{"compound": "BeAl2O4", "space_group": "Pnma", "system": "on the r2SCAN structure", "method": "RPA", "energy of cohesion [eV/atom]": 6.11}
{"compound": "cesium chromate", "space_group": "Pnma", "method": "r²SCAN", "energy of cohesion [eV/atom]": 4.47}
{"compound": "α-TeO2", "space_group": "P41212", "method": "r2SCAN+rVV10", "energy of cohesion [eV/atom]": 3.85, "measured": "cohesive energy = 3.57 eV per atom (heats of formation)"}
{"compound": "MoF5", "space_group": "C2/m", "method": "r2SCAN+rVV10", "energy of cohesion [eV/atom]": 4.44}
{"compound": "red bronze KMo3O9", "space_group": "C2/m", "method": "r²SCAN", "energy of cohesion [eV/atom]": 5.47}
{"compound": "tetrahydroxydiboron", "space_group": "P2₁/c", "method": "r²SCAN", "energy of cohesion [eV/atom]": 4.71}
{"compound": "karrooite (magnesium dititanate)", "space_group": "Cmcm", "system": "single point on the r2SCAN geometry", "method": "RPA", "energy of cohesion [eV/atom]": 6.04}
{"compound": "Cs₂P₂Se₆Sn", "space_group": "P2₁/c", "method": "r²SCAN", "energy of cohesion [eV/atom]": 3.14}
{"compound": "LiBH4", "space_group": "Pnma", "system": "on the r2SCAN structure", "method": "diffusion Monte Carlo", "energy of cohesion [eV/atom]": 3.23}
{"compound": "LaAuSb2", "space_group": "P4/nmm", "method": "r²SCAN", "energy of cohesion [eV/atom]": 3.96}
{"compound": "BaS₂Sn", "space_group": "P2₁/c", "method": "r²SCAN", "energy of cohesion [eV/atom]": 4.29}
{"compound": "L10 RhTi", "method": "r2SCAN+rVV10", "energy of cohesion [eV/atom]": 6.16}
{"compound": "XA-type CoFe₂Si", "method": "r²SCAN", "energy of cohesion [eV/atom]": 4.99}
{"compound": "boron nitride", "space_group": "F4̄3m", "method": "r2SCAN+rVV10", "energy of cohesion [eV/atom]": 6.94, "measured": "cohesive energy = 6.8 eV per atom (zincblende)"}
{"compound": "AgCd₂GaS₄", "space_group": "Pmn2₁", "method": "r²SCAN", "energy of cohesion [eV/atom]": 3.18}
{"compound": "A15 Cr₃Ga", "system": "single point on the r2SCAN geometry", "method": "RPA", "energy of cohesion [eV/atom]": 3.34}